DFT-r2SCAN gives MgO3Pt [P2_1/c] a bulk modulus of 190 GPa.